Simulation summary

r²SCAN+rVV10 gives Bi2IrY6 (P-62m, #189) a mean atoms-in-molecules (AIM) basin volume for Y of 19.9 Å³, a mean atoms-in-molecules (AIM) basin volume for Ir of 43.2 Å³ and a mean atoms-in-molecules (AIM) basin volume for Bi of 44.5 Å³. r2SCAN meta-GGA predicts that Ca2MgPd2 (Immm, #71) has a mean atoms-in-molecules (AIM) basin volume for Ca of 15.1 Å³, a mean atoms-in-molecules (AIM) basin volume for Mg of 10.7 Å³ and a mean atoms-in-molecules (AIM) basin volume for Pd of 36.1 Å³. r2SCAN meta-GGA predicts that CaSnSr (P6_3/mmc, #194) has a mean atoms-in-molecules (AIM) basin volume for Sr of 23.0 Å³, a mean atoms-in-molecules (AIM) basin volume for Ca of 17.1 Å³ and a mean atoms-in-molecules (AIM) basin volume for Sn of 60.0 Å³. r2SCAN meta-GGA predicts that B10MnY2 (Pbam, #55) has a mean atoms-in-molecules (AIM) basin volume for Y of 14.1 Å³, a mean atoms-in-molecules (AIM) basin volume for Mn of 10.7 Å³ and a mean atoms-in-molecules (AIM) basin volume for B of 9.1 Å³. r2SCAN meta-GGA gives La2Ni4AuP3 (P-4m2) a mean atoms-in-molecules (AIM) basin volume for La of 19.4 Å³, a mean atoms-in-molecules (AIM) basin volume for Ni of 12.4 Å³, a mean atoms-in-molecules (AIM) basin volume for Au of 19.4 Å³ and a mean atoms-in-molecules (AIM) basin volume for P of 17.8 Å³. r2SCAN meta-GGA predicts that Co5Sn7 (I4mm, #107) has a mean atoms-in-molecules (AIM) basin volume for Co of 13.6 Å³ and a mean atoms-in-molecules (AIM) basin volume for Sn of 20.6 Å³. r2SCAN meta-GGA gives YF3 (Cmcm) a mean atoms-in-molecules (AIM) basin volume for Y of 11.6 Å³ and a mean atoms-in-molecules (AIM) basin volume for F of 12.1 Å³. r2SCAN meta-GGA predicts that Cu2Se (P43212) has a mean atoms-in-molecules (AIM) basin volume for Cu of 13.5 Å³ and a mean atoms-in-molecules (AIM) basin volume for Se of 22.0 Å³. r²SCAN+rVV10 gives Ba3BiP (P2_1/c, #14) a mean atoms-in-molecules (AIM) basin volume for Ba of 32.3 Å³, a mean atoms-in-molecules (AIM) basin volume for Bi of 60.7 Å³ and a mean atoms-in-molecules (AIM) basin volume for P of 43.9 Å³. r2SCAN meta-GGA predicts that Sc2MnFe2 (Pmmn) has a mean atoms-in-molecules (AIM) basin volume for Sc of 12.0 Å³, a mean atoms-in-molecules (AIM) basin volume for Mn of 18.8 Å³ and a mean atoms-in-molecules (AIM) basin volume for Fe of 20.5 Å³. r²SCAN+rVV10 gives Bi4La2Sn (I4/mmm, #139) a mean atoms-in-molecules (AIM) basin volume for La of 24.6 Å³, a mean atoms-in-molecules (AIM) basin volume for Sn of 29.1 Å³ and a mean atoms-in-molecules (AIM) basin volume for Bi of 37.9 Å³. r2SCAN meta-GGA predicts that Tl3Sc(PO4)2 (P-3m1) has a mean atoms-in-molecules (AIM) basin volume for Tl of 26.6 Å³, a mean atoms-in-molecules (AIM) basin volume for Sc of 8.3 Å³, a mean atoms-in-molecules (AIM) basin volume for P of 2.7 Å³ and a mean atoms-in-molecules (AIM) basin volume for O of 15.0 Å³. r²SCAN+rVV10 gives CsRbSSeSiTe (C2/m, #12) a mean atoms-in-molecules (AIM) basin volume for Cs of 40.2 Å³, a mean atoms-in-molecules (AIM) basin volume for Rb of 30.1 Å³, a mean atoms-in-molecules (AIM) basin volume for Si of 9.7 Å³, a mean atoms-in-molecules (AIM) basin volume for Te of 54.1 Å³, a mean atoms-in-molecules (AIM) basin volume for Se of 45.0 Å³ and a mean atoms-in-molecules (AIM) basin volume for S of 35.6 Å³. r2SCAN meta-GGA gives Ca3Ni7Sn2 (R-3m, #166) a mean atoms-in-molecules (AIM) basin volume for Ca of 13.4 Å³, a mean atoms-in-molecules (AIM) basin volume for Ni of 17.0 Å³ and a mean atoms-in-molecules (AIM) basin volume for Sn of 19.5 Å³. r²SCAN+rVV10 gives Cs4H6Zn (Cm, #8) a mean atoms-in-molecules (AIM) basin volume for Cs of 40.3 Å³, a mean atoms-in-molecules (AIM) basin volume for Zn of 16.6 Å³ and a mean atoms-in-molecules (AIM) basin volume for H of 16.5 Å³. r²SCAN+U gives TlNp2Cl7 (C2/m) a mean atoms-in-molecules (AIM) basin volume for Tl of 37.1 Å³, a mean atoms-in-molecules (AIM) basin volume for Np of 20.8 Å³ and a mean atoms-in-molecules (AIM) basin volume for Cl of 33.0 Å³. r2SCAN meta-GGA predicts that Ca6Pt5 (Immm, #71) has a mean atoms-in-molecules (AIM) basin volume for Ca of 13.7 Å³ and a mean atoms-in-molecules (AIM) basin volume for Pt of 33.6 Å³. r2SCAN meta-GGA predicts that AsCa3Pt8 (R3m, #160) has a mean atoms-in-molecules (AIM) basin volume for Ca of 12.8 Å³, a mean atoms-in-molecules (AIM) basin volume for Pt of 21.0 Å³ and a mean atoms-in-molecules (AIM) basin volume for As of 19.9 Å³. r2SCAN meta-GGA predicts that Au2CaGa2Sc (P-3m1, #164) has a mean atoms-in-molecules (AIM) basin volume for Ca of 14.3 Å³, a mean atoms-in-molecules (AIM) basin volume for Sc of 11.0 Å³, a mean atoms-in-molecules (AIM) basin volume for Au of 28.9 Å³ and a mean atoms-in-molecules (AIM) basin volume for Ga of 18.9 Å³. r2SCAN meta-GGA predicts that O4PdSr2 (Pbam, #55) has a mean atoms-in-molecules (AIM) basin volume for Sr of 16.4 Å³, a mean atoms-in-molecules (AIM) basin volume for Pd of 12.3 Å³ and a mean atoms-in-molecules (AIM) basin volume for O of 13.5 Å³. r2SCAN meta-GGA gives CsLiO4Se (P31c, #159) a mean atoms-in-molecules (AIM) basin volume for Cs of 35.3 Å³, a mean atoms-in-molecules (AIM) basin volume for Li of 3.2 Å³, a mean atoms-in-molecules (AIM) basin volume for Se of 8.3 Å³ and a mean atoms-in-molecules (AIM) basin volume for O of 18.4 Å³. r2SCAN meta-GGA gives HgIn2S4 (Fd-3m, #227) a mean atoms-in-molecules (AIM) basin volume for Hg of 25.8 Å³, a mean atoms-in-molecules (AIM) basin volume for In of 15.2 Å³ and a mean atoms-in-molecules (AIM) basin volume for S of 26.9 Å³. r²SCAN+U gives FLiO4PV (P-1, #2) a mean atoms-in-molecules (AIM) basin volume for Li of 3.2 Å³, a mean atoms-in-molecules (AIM) basin volume for V of 7.8 Å³, a mean atoms-in-molecules (AIM) basin volume for P of 2.7 Å³, a mean atoms-in-molecules (AIM) basin volume for O of 15.1 Å³ and a mean atoms-in-molecules (AIM) basin volume for F of 13.0 Å³. r2SCAN meta-GGA predicts that HfPd6Sb (P4/mmm) has a mean atoms-in-molecules (AIM) basin volume for Hf of 12.4 Å³, a mean atoms-in-molecules (AIM) basin volume for Pd of 16.4 Å³ and a mean atoms-in-molecules (AIM) basin volume for Sb of 17.6 Å³.